Simulation summary

Q: What does B3LYP-D4/C-PCM give for transition state 3 in the aqueous-phase Y–O scission of the Y2O3 model cluster YF2(H2O)-OY(OH)2(H2O) by H3PO4 (3 further explicit waters, etchant at 1 mol/L, a path on which the metal first binds the new group; at this point: Y-O breaks)?
A: The Y-O distance (bond to the leaving group) is 3.129 Å and the magnitude of the imaginary frequency is 89 cm-1.